First-principles data

hybrid DFT (HSE06) predicts that Sr₆CuAg₅Zn₆ [P6̄2m, no. 189] has an average DOS within approximately ±0.4 eV of the Fermi level of 0.541 states/eV per atom.

DFT (PBEsol) predicts that Ti₂Ru₃Ir₃Al₄ [Imm2, no. 44] has an average DOS within approximately ±0.4 eV of the Fermi level of 0.275 states/eV per atom.

DFT (r2SCAN) gives a neutral Al-on-Ga antisite (4-fold site) in Ca2InGa3Al4 [P-4m2] (40-atom cell) an average DOS within approximately ±0.4 eV of the Fermi level of 0.255 states/eV per atom.

BEEF-vdW gives D019 MoIr₃ an average DOS within approximately ±0.4 eV of the Fermi level of 0.690 states/eV per atom.

DFT (PBEsol) gives the point defect Au_Cu in CuAl₇ [P4/mmm, no. 123] (1 out of 4) (remark: doubtful) an average DOS within approximately ±0.4 eV of the Fermi level of 0.358 states/eV per atom.

DFT (PBEsol) predicts that ordered In₀.₂₅Ga₀.₇₅Se [Pm3̄m, no. 221] has an average DOS within approximately ±0.4 eV of the Fermi level of 0.366 states/eV per atom and a maximum phonon frequency at Γ (simulation cell) of 178.2 cm⁻¹.

DFT (LDA) predicts that a neutral N vacancy (site 8 of 8) in Hf3Zr4TiN8 [Cm] (48-atom cell) has an average DOS within approximately ±0.4 eV of the Fermi level of 0.340 states/eV per atom.

GAM gives orthorhombic MnCoSi (remark: doubtful: the average over energy may be far from the value at the Fermi level itself, and can even change the other way) an average DOS within approximately ±0.4 eV of the Fermi level of 0.466 states/eV per atom.